Mo2 Ti2 V1, (0001)-cut slab, thickness t ≈ 14 Å (ordered-cell indices), Hf substitution at the outermost Ti sites
functional: r²SCAN
D(E) averaged from about 0.2 eV below to about 0.2 eV above E_F: 1.113 states/eV per atom

Al1 Ga1 N2 Sc4 (P-6m2), (11-20)-oriented surface, 4.8 Å slab
functional: r²SCAN
D(E) averaged from about 0.2 eV below to about 0.2 eV above E_F: 0.638 states/eV per atom